Formula	Space group	System	Method	Remark	Result
hafnium diboride (HfB₂)	P6/mmm, No. 191	chlorine trapped by the hafnium vacancy, Cl next to 4 B and 2 Hf	DFT (r2SCAN)	rough, from a coarse k-mesh	relaxation volume 6.0 Å³
rutile germanium dioxide	P4₂/mnm, No. 136	Al_Ge–As_Ge pair, in its lowest form at each charge	DD-r²SCAN	not checked against measurements	relaxation volume (charge 0) -1.6 Å³; slope of the formation energy with tensile biaxial strain in the (001) plane (charge 0) 21 meV/%; slope of the formation energy with tensile strain under uniaxial stress along [100] (charge 0) 5 meV/%
theta-alumina	C2/m, No. 12	point defect Moᵢ, in the lowest form on its migration path	DFT (PBEsol)	a rival form or path lies close; not checked against measurements	relaxation volume (charge +2, Fermi level at the valence band top) 14.0 Å³; relaxation volume (charge +2, Fermi level at the conduction band bottom) 28.3 Å³
gallium phosphide (GaP)	-	point defect Au_Ga, in its lowest form at each charge	DD-r²SCAN	not checked against measurements	relaxation volume (charge -2, Fermi level at the valence band top) 3.4 Å³; relaxation volume (charge -2, Fermi level at the conduction band bottom) 9.1 Å³; slope of the formation energy with tensile biaxial strain in the (001) plane (charge -2, Fermi level at the valence band top) -22 meV/%; slope of the formation energy with tensile strain under uniaxial stress along [110] (charge -2, Fermi level at the valence band top) -11 meV/%
monoclinic hafnium oxide	-	Mg_Hf–Nb_Hf pair, in its lowest form at each charge	hybrid DFT (HSE06)	the pair may not be bound; not checked against measurements	relaxation volume (charge -3, Fermi level at the valence band top) 4.5 Å³; relaxation volume (charge -3, Fermi level at the conduction band bottom) 4.3 Å³
zinc-blende InP	F-43m	Cd on In's site, in its lowest form at each charge	hybrid DFT (HSE06)	-	relaxation volume (charge -1, Fermi level at the valence band top) -0.2 Å³; relaxation volume (charge -1, Fermi level at the conduction band bottom) -14.4 Å³; slope of the formation energy with tensile biaxial strain in the (001) plane (charge -1, Fermi level at the valence band top) 1 meV/%; slope of the formation energy with tensile strain under uniaxial stress along [110] (charge -1, Fermi level at the valence band top) 0 meV/%
β-Ga2O3	C2/m	Ca on Ga's site next to Li on Ga's site, in its lowest form at each charge	hybrid DFT (HSE06)	not checked against measurements	relaxation volume (charge -1, Fermi level at the valence band top) 11.9 Å³; relaxation volume (charge -1, Fermi level at the conduction band bottom) 4.5 Å³; slope of the formation energy with tensile biaxial strain in the (001) plane (charge -1, Fermi level at the valence band top) -284 meV/%; slope of the formation energy with tensile strain under uniaxial stress along [100] (charge -1, Fermi level at the valence band top) -90 meV/%
4H-silicon carbide	-	Al_Si–B_C pair, in its lowest form at each charge	hybrid DFT (HSE06)	not checked against measurements	relaxation volume (charge 0) 8.2 Å³; slope of the formation energy with tensile biaxial strain in the (001) plane (charge 0) -166 meV/%; slope of the formation energy with tensile strain under uniaxial stress along [100] (charge 0, minimum over orientations) -140 meV/%; slope of the formation energy with tensile strain under uniaxial stress along [100] (charge 0, maximum over orientations) -28 meV/%